## CdZnGe2P4 (No. 82)
r²SCAN results
square root of the per-axis mean-square displacement (MSD) of Cd at 0 K: 0.042 angstrom
square root of the per-axis mean-square displacement (MSD) of Zn at 0 K: 0.047 angstrom
square root of the per-axis mean-square displacement (MSD) of Ge at 0 K: 0.040 angstrom
square root of the per-axis mean-square displacement (MSD) of P at 0 K: 0.048 angstrom

## BaZrTeO6 (No. 163)
r²SCAN results
square root of the per-axis mean-square displacement (MSD) of Ba at 0 K: 0.040 angstrom
square root of the per-axis mean-square displacement (MSD) of Zr at 0 K: 0.037 angstrom
square root of the per-axis mean-square displacement (MSD) of Te at 0 K: 0.031 angstrom
square root of the per-axis mean-square displacement (MSD) of O at 0 K: 0.059 angstrom

## ordered Sr0.625Ca0.375Te (No. 166)
r2SCAN+rVV10 results
square root of the per-axis mean-square displacement (MSD) of Sr at 0 K: 0.045 angstrom
square root of the per-axis mean-square displacement (MSD) of Ca at 0 K: 0.056 angstrom
square root of the per-axis mean-square displacement (MSD) of Te at 0 K: 0.041 angstrom

## CaMg5S6 (No. 12)
r²SCAN results
square root of the per-axis mean-square displacement (MSD) of Ca at 0 K: 0.048 angstrom
square root of the per-axis mean-square displacement (MSD) of Mg at 0 K: 0.060 angstrom
square root of the per-axis mean-square displacement (MSD) of S at 0 K: 0.051 angstrom

## defect chalcopyrite MgGa2Se4
r2SCAN+rVV10 results
square root of the per-axis mean-square displacement (MSD) of Mg at 0 K: 0.060 angstrom
square root of the per-axis mean-square displacement (MSD) of Ga at 0 K: 0.045 angstrom
square root of the per-axis mean-square displacement (MSD) of Se at 0 K: 0.045 angstrom

## MgFeRhO4 (No. 91)
r2SCAN+U results
square root of the per-axis mean-square displacement (MSD) of Mg at 0 K: 0.049 angstrom
square root of the per-axis mean-square displacement (MSD) of Fe at 0 K: 0.040 angstrom
square root of the per-axis mean-square displacement (MSD) of Rh at 0 K: 0.030 angstrom
square root of the per-axis mean-square displacement (MSD) of O at 0 K: 0.052 angstrom

## TbCrTeO6 (No. 163)
r2SCAN+U results
square root of the per-axis mean-square displacement (MSD) of Tb at 0 K: 0.031 angstrom
square root of the per-axis mean-square displacement (MSD) of Cr at 0 K: 0.036 angstrom
square root of the per-axis mean-square displacement (MSD) of Te at 0 K: 0.028 angstrom
square root of the per-axis mean-square displacement (MSD) of O at 0 K: 0.053 angstrom

## CsMnF4 (No. 85)
r2SCAN+U results
square root of the per-axis mean-square displacement (MSD) of Cs at 0 K: 0.048 angstrom
square root of the per-axis mean-square displacement (MSD) of Mn at 0 K: 0.042 angstrom
square root of the per-axis mean-square displacement (MSD) of F at 0 K: 0.072 angstrom

## Rb4SnO4 (P-1)
r²SCAN results
square root of the per-axis mean-square displacement (MSD) of Rb at 0 K: 0.053 angstrom
square root of the per-axis mean-square displacement (MSD) of Sn at 0 K: 0.038 angstrom
square root of the per-axis mean-square displacement (MSD) of O at 0 K: 0.071 angstrom

## MgO (No. 225)
r²SCAN results
square root of the per-axis mean-square displacement (MSD) of Mg at 0 K: 0.047 angstrom
square root of the per-axis mean-square displacement (MSD) of O at 0 K: 0.050 angstrom

## ZrCu2P2 (No. 164)
r²SCAN results
square root of the per-axis mean-square displacement (MSD) of Zr at 0 K: 0.037 angstrom
square root of the per-axis mean-square displacement (MSD) of Cu at 0 K: 0.046 angstrom
square root of the per-axis mean-square displacement (MSD) of P at 0 K: 0.045 angstrom

## PrAu2Si2 (No. 139)
r²SCAN results
square root of the per-axis mean-square displacement (MSD) of Pr at 0 K: 0.035 angstrom
square root of the per-axis mean-square displacement (MSD) of Au at 0 K: 0.036 angstrom
square root of the per-axis mean-square displacement (MSD) of Si at 0 K: 0.050 angstrom

## La2MgZrO6 (P21/c)
r²SCAN results
square root of the per-axis mean-square displacement (MSD) of La at 0 K: 0.034 angstrom
square root of the per-axis mean-square displacement (MSD) of Mg at 0 K: 0.049 angstrom
square root of the per-axis mean-square displacement (MSD) of Zr at 0 K: 0.032 angstrom
square root of the per-axis mean-square displacement (MSD) of O at 0 K: 0.058 angstrom

## CsGdS2 (No. 194)
r2SCAN+rVV10 results
square root of the per-axis mean-square displacement (MSD) of Cs at 0 K: 0.045 angstrom
square root of the per-axis mean-square displacement (MSD) of Gd at 0 K: 0.035 angstrom
square root of the per-axis mean-square displacement (MSD) of S at 0 K: 0.052 angstrom

## Ba4Fe2WMoO12 (No. 5)
r2SCAN+U results
square root of the per-axis mean-square displacement (MSD) of Ba at 0 K: 0.036 angstrom
square root of the per-axis mean-square displacement (MSD) of Fe at 0 K: 0.041 angstrom
square root of the per-axis mean-square displacement (MSD) of W at 0 K: 0.026 angstrom
square root of the per-axis mean-square displacement (MSD) of Mo at 0 K: 0.031 angstrom
square root of the per-axis mean-square displacement (MSD) of O at 0 K: 0.059 angstrom

## BaSc3(BO3)4 (No. 155)
r²SCAN results
square root of the per-axis mean-square displacement (MSD) of Ba at 0 K: 0.038 angstrom
square root of the per-axis mean-square displacement (MSD) of Sc at 0 K: 0.044 angstrom
square root of the per-axis mean-square displacement (MSD) of B at 0 K: 0.053 angstrom
square root of the per-axis mean-square displacement (MSD) of O at 0 K: 0.060 angstrom

## Ba2Fe2OSe2F2 (No. 139)
r²SCAN results
square root of the per-axis mean-square displacement (MSD) of Ba at 0 K: 0.037 angstrom
square root of the per-axis mean-square displacement (MSD) of Fe at 0 K: 0.050 angstrom
square root of the per-axis mean-square displacement (MSD) of O at 0 K: 0.064 angstrom
square root of the per-axis mean-square displacement (MSD) of Se at 0 K: 0.042 angstrom
square root of the per-axis mean-square displacement (MSD) of F at 0 K: 0.064 angstrom

## Sc2Te (No. 62)
r²SCAN results
square root of the per-axis mean-square displacement (MSD) of Sc at 0 K: 0.049 angstrom
square root of the per-axis mean-square displacement (MSD) of Te at 0 K: 0.036 angstrom

## SrMgVF6 (No. 163)
r2SCAN+U results
square root of the per-axis mean-square displacement (MSD) of Sr at 0 K: 0.042 angstrom
square root of the per-axis mean-square displacement (MSD) of Mg at 0 K: 0.052 angstrom
square root of the per-axis mean-square displacement (MSD) of V at 0 K: 0.044 angstrom
square root of the per-axis mean-square displacement (MSD) of F at 0 K: 0.066 angstrom

## Gd2WO6 (No. 13)
r²SCAN results
square root of the per-axis mean-square displacement (MSD) of Gd at 0 K: 0.031 angstrom
square root of the per-axis mean-square displacement (MSD) of W at 0 K: 0.026 angstrom
square root of the per-axis mean-square displacement (MSD) of O at 0 K: 0.055 angstrom

## Ru2Sb3P (Pm)
r²SCAN results
square root of the per-axis mean-square displacement (MSD) of Ru at 0 K: 0.032 angstrom
square root of the per-axis mean-square displacement (MSD) of Sb at 0 K: 0.032 angstrom
square root of the per-axis mean-square displacement (MSD) of P at 0 K: 0.045 angstrom

## L12 PdCu3 (No. 221)
r²SCAN results
square root of the per-axis mean-square displacement (MSD) of Pd at 0 K: 0.035 angstrom
square root of the per-axis mean-square displacement (MSD) of Cu at 0 K: 0.043 angstrom

## PdBr2 (No. 15)
r2SCAN+rVV10 results
square root of the per-axis mean-square displacement (MSD) of Pd at 0 K: 0.044 angstrom
square root of the per-axis mean-square displacement (MSD) of Br at 0 K: 0.051 angstrom

## Ti2VO4 (No. 43)
r2SCAN+U results
square root of the per-axis mean-square displacement (MSD) of Ti at 0 K: 0.040 angstrom
square root of the per-axis mean-square displacement (MSD) of V at 0 K: 0.038 angstrom
square root of the per-axis mean-square displacement (MSD) of O at 0 K: 0.053 angstrom